Calculated properties

HSE06 on r²SCAN geometries gives an O atom (bonded to 1 Ga and 2 Zn; 3.11 Å from the defect) at interstitial H (charge -1; as H on metal; nearest metals Zn at 1.6 Å, Zn at 1.7 Å, In at 2.3 Å, Ga at 3.3 Å and Zn at 3.5 Å) in InGaZnO4 in a low-density amorphous state at 5.53 g/cm³ (remark: such values missed their lab check; a learned potential made the glass; usually not the lowest form at this charge) a ¹⁷O quadrupolar coupling constant C_Q of 3.86 MHz.